Calculated properties

rhombohedral Ga7P2As3Sb2 [R3m, no. 160] by r²SCAN -> ΔHf -0.4 eV per atom
orthorhombic W2S3Te [Imm2, no. 44] by vdW-DF-C09 -> effective mass of electrons 0.41 m₀
monoclinic Mg2C3 [C2/m, no. 12], (100) plane strained biaxially by -1.5% by r²SCAN (remark: without LO-TO splitting) -> highest Γ-point phonon frequency 1735 cm-1
1T-NbSe2 [P-3m1, no. 164], pressure: 4 GPa by r²SCAN+D3(BJ) (remark: without LO-TO splitting) -> highest Γ-point phonon frequency 324 cm-1
rhombohedral Cd3Be2Se2Te3 [R3m, no. 160] by HSE06 -> theoretical Eg^dir 1.289 eV
tetragonal TiNbMoAl [P4mm, no. 99] by PBEsol+DMFT -> max. long-lived d moment (PM state) 0.102 μB, highest instantaneous on-site magnetic moment of the d electrons 1.746 μB, mass enhancement m*/m 1.105
monoclinic IrPdAl4 [C2/m, no. 12] by PBEsol -> density of states within about 0.2 eV of the Fermi energy 0.237 states/eV per atom, isotropically averaged Drude plasma energy 4.244 eV, ⟨ρλ⟩ (orientational average) 19.32 10⁻¹⁶ Ω m²
Ni8Ga [I4/mmm] by r²SCAN -> volume per atom 11 Å³ per atom
tetragonal Zr4Ag3In [P4/mmm, no. 123] by LDA -> volume per atom 19 Å³ per atom
orthorhombic Pb3SeO4I2 [Amm2, no. 38] by SevenNet-0 (machine-learned potential) (remark: without LO-TO splitting) -> highest Γ-point phonon frequency 584 cm-1
KMg2Cd2As3 [R-3m] by PET-OMat-S (machine-learned potential) -> VRH shear modulus G 20.90 GPa, VRH-averaged elastic modulus E 51.87 GPa, c11 77.10 GPa, c12 29.58 GPa, c13 12.58 GPa, c33 49.37 GPa
orthorhombic Sb4Se3 [Pnma, no. 62] by HSE06+D3(BJ) -> bulk elastic modulus 18 GPa